Simulation summary

a free-standing (111) film of 8 cation layers cut from polar orthorhombic (Pca21) Hf0.5Zr0.5O2 (polar axis c, Hf and Zr in alternate planes, with 4 H2O taken up on each face per 45 Å² cell) was studied in PBEsol on r2SCAN+rVV10 geometries (remark: not checked against measurements; includes the effect of the field from its faces' net charge), where its surface excess energy per unit area relative to the parent crystal and gaseous H2O at 0 K, averaged over both sides equals -0.192 J/m^2 and its total energy referenced to the bulk monoclinic (P21/c) crystal and isolated H2O molecules at T = 0 K equals 21.3 meV per cation.
Within PBEsol on r2SCAN+rVV10 geometries, a free-standing (011) slab of polar orthorhombic (Pca21) HfO2 with 8 cation layers (polar c axis, 3 NH substituting for O per face in a 37 Å² surface cell) (remark: not checked against measurements; includes the effect of the field from its faces' net charge) is found to have a surface excess energy per unit area, averaged over the top and bottom surfaces and referenced to the crystal and free NH3 and H2O at 0 K of 2.879 J/m^2 and an excess energy over the bulk monoclinic (P21/c) polymorph and free NH3 and H2O molecules at 0 K of 894.2 meV per cation.
a free-standing (001) slab of polar orthorhombic (Pca21) ZrO2 with 2 cation layers (uncapped clean surfaces, c-axis polar, sides named for the polarization inherited from the bulk on cutting) was studied in one-shot HSE06 on r2SCAN+rVV10 orbitals and geometries (remark: not checked against measurements; the film left that phase as it relaxed, and what it became depends on the search), where its surface excess energy per unit area relative to the parent crystal, averaged over both sides equals 1.165 J/m^2 and its E − E(bulk monoclinic P21/c) equals 1033.1 meV per cation.